First-principles data

## Sc2VAsO8 (Amm2), +0.75% biaxial strain in the (001) plane
HSE06 hybrid DFT results
unit-cell parameter a: 6.696 angstrom
lattice constant b: 5.650 angstrom
lattice constant c: 8.343 angstrom
ρ: 3.617 g/cm^3
mean distance to the closest neighbouring atom: 1.748 angstrom
shortest O nearest-neighbour distance: 1.648 angstrom

## BaScLiSSe2 (Cmcm)
HSE06 hybrid DFT results
calculated energy band gap: 2.13 eV

## niobium monosulfide (I4_1md)
HSEsol results
calculated energy band gap: 0.00 eV

## Ba2ScAl3O8 (P3)
GGA-PBEsol results
remark: without LO-TO splitting
highest optical phonon frequency at Γ: 950 cm⁻¹

## Cs2AgBr7 (I4/mmm), in the Rb2AgBr7 lattice
LAK results
reciprocal of the direction-averaged inverse hole effective mass: 0.411 m_e

## PtCo3Ga4 (R3), in the PtPd3Ga4 lattice
LAK results
magnetic moment per atom: 0.50 μ_B/atom

## MgGa2SnN4 (Pmm2)
r2SCAN0 results
calculated energy band gap: 3.01 eV

## PtCu (Cmmm)
GGA-PBEsol results
average DOS within approximately ±0.2 eV of the Fermi level: 0.680 states/eV per atom
relative energy E_rel (reference: Pmmn structure): -13.66 meV per atom

## Mg4Pd3Cd (R-3m)
LAK results
average DOS within approximately ±0.2 eV of the Fermi level: 0.348 states/eV per atom

## Ba2SrRuSe6 (R-3)
MACE-MPA-0 (machine-learned potential) results
volume: 29.9 Å³ per atom

## ZrVS2Se2 (P-6m2)
HSEsol results
calculated energy band gap: 0.00 eV

## MnPd3Au4 (Immm)
PBEsol+DMFT results
calculated energy band gap: 0.00 eV